Calculated properties

1. bare Mo(110) surface, surface Mo atom (bonded to 10 Mo, and to Cl of the adsorbate; level with the adsorbate-free surface's top heavy atom; one of 9 alike) beside reacted GeCl4 (split into Ge (on Mo) and 4 × Cl (on Mo)), areal coverage of 0.89 per square nanometer: RPBE ΔSCF on r2SCAN+rVV10 geometries (remark: its lab check passed, but had no case like this; other products may be lower) Mo 3d5/2 core-level binding energy relative to E_F (calibrated against one experimental peak) 227.69 eV, Mo 3d5/2 binding energy shift relative to the substrate peak -0.21 eV